Simulation summary

Within r2SCAN+rVV10 shifted to the HSE06 gap, NaAs4O6At in P6/mmm is found to have a photon energy hν at the 1 per micron onset of direct absorption of 3.77 eV, a theoretical absorption onset relative to the band gap of 0.48 eV, a photon energy hν at the 10 per micron onset of direct absorption of 3.80 eV, a direct absorption coefficient at 589 nm of 0.00 per μm and a photovoltaic efficiency limit of a 0.5 μm film from direct optical transitions of 0.3 %.